TaPtS4 (P2/m) was studied in r2SCAN+D3(BJ), where its average DOS within approximately ±0.2 eV of the Fermi level equals 0.545 states/eV per atom. ordered Hf0.5Zr0.5C (#166) was studied in DFT (PBEsol), where its average DOS within approximately ±0.2 eV of the Fermi level equals 0.150 states/eV per atom and its average electron speed at the Fermi level equals 5.878 10⁵ m/s.